compound & case & functional & remark & negative of the energy of occupied level 1 relative to vacuum, counted from the highest, degenerate levels grouped [eV] & negative of the energy of occupied level 2 relative to vacuum, counted from the highest, degenerate levels grouped [eV] & negative of the energy of occupied level 3 relative to vacuum, counted from the highest, degenerate levels grouped [eV] & negative of the energy of occupied level 4 relative to vacuum, counted from the highest, degenerate levels grouped [eV] & negative of the energy of occupied level 5 relative to vacuum, counted from the highest, degenerate levels grouped [eV] & negative of the energy of occupied level 6 relative to vacuum, counted from the highest, degenerate levels grouped [eV] \\
\hline
gaseous GaEt2 & name: diethylgallium & G0W0@ωB97X-D3(BJ)//ωB97X-D3(BJ) & not checked against measurements & 6.9 & 8.9 & 9.4 & 11.9 & 12.4 & 12.8 \\